Computed values

Crystal, Space group, Case, Theory, Remark, Result, expt.
L12-ordered Fe3Pt, -, 120-degree spin ordering, WC, -, magnetic moment 0.00 μB/atom, "Fe3Pt (Cu3Au (L1_2) type, ordered, Pm-3m): saturation moment per atom = 2.2 μB (extrapolated to 0 K, magnetization)"
vanadium borate, R-3, -, PBEsol, not the ground state, largest spin moment on one atom 1.741 μB, -
ZrFeCo4, F-43m, -, r²SCAN, -, formation energy -0.17 eV/atom, -
CuAgSb2O4, P1, -, MACE-MPA-0 (machine-learned potential), -, formation energy -0.98 eV/atom, -
Ti2CoAl3, P63/mmc, -, r²SCAN, -, volume 14.7 Å³/atom, -
Mg2Hg5S5Se2, Cm, -, r²SCAN, -, mean distance from the Hg site to its 4 nearest neighbours 2.605 Å, -
CrRu3, Pmmn, -, MS-B86bl, -, density of states within about 0.2 eV of the Fermi level 0.957 states/eV per atom, -
ZnCu2SiTe3S, Pc, -, mBJ, -, hole mass (harmonic mean over directions) 0.548 m_e; median energy of the optical transitions 4.589 eV, -
zirconium molybdate, C2/m, -, vdW-DF-cx, -, hole mass (harmonic mean over directions) 2.207 m_e, -
NbCrPt6, P-6m2, -, r²SCAN, -, bulk modulus 252 GPa, -
CrCo2Sn, Fm-3m, -, MACE-MPA-0 (machine-learned potential), -, formation energy 0.05 eV/atom, -
Rh8Co, I4/mmm, at 8 GPa, PET-OMat-S (machine-learned potential), -, volume 13.3 Å³/atom, -
InGa2AlP4, I-4, -, HSE06, -, elastic Debye temperature 421.2 K, -
Hg3ZnSTe3, R3m, -, TASK, -, calculated band gap 0.54 eV, -
Pt3Al, Pm-3m, "+1.6% biaxial strain in the (110) plane, other dimensions held", r²SCAN, -, mean distance to the nearest neighbour 2.751 Å; shortest distance from Pt to its first shell of neighbours 2.751 Å; longest distance from Pt to its first shell of neighbours 2.795 Å, -
In7GaTe3Se5, P3m1, "+3% (0001) biaxial strain, out-of-plane dimension fixed", MACE-MPA-0+D3(BJ) (machine-learned potential), -, "energy relative to the unstrained cell 12.21 meV/atom; mean in-plane stress, positive in tension 1.944 GPa", -